DFT results

* Y5ScAl6 intermetallic [Immm]: r2SCAN modulus of rigidity 37.0 GPa, Young's modulus 94.1 GPa, transverse contraction ratio 0.27, mass density 3.98 g cm⁻³, hydrostatic bulk modulus 68.0 GPa, universal anisotropy 4.6
* KBiNiBr6 (potassium bismuth nickel bromide) [P312]: r²SCAN+U+rVV10 shifted to the HSE06 gap refractive index for 589 nm light polarised normal to the c axis 2.11, refractive index along the c axis at 589 nm 2.02
* HfPd6Ge (hafnium palladium germanide) [Cmmm]: r2SCAN modulus of rigidity 61.5 GPa, Young's modulus 165 GPa, transverse contraction ratio 0.35, mass density 12 g cm⁻³, hydrostatic bulk modulus 177 GPa, universal anisotropy 1.6
* SrAg2 intermetallic [Imma]: r2SCAN modulus of rigidity 18.8 GPa, Young's modulus 49.6 GPa, transverse contraction ratio 0.32, mass density 6.58 g cm⁻³, hydrostatic bulk modulus 45.5 GPa, universal anisotropy 0.30